According to DFT (r2SCAN), As_Si in Y2Pd5Si2 (space group P4/mmm) (substituted fraction x = 1/8) has a substitution energy of 0.13 eV.

According to DFT (PBEsol), Se_P in MgHgSn2P4 (space group I-4) (substituted fraction x = 1/16) has a substitution energy of -0.05 eV.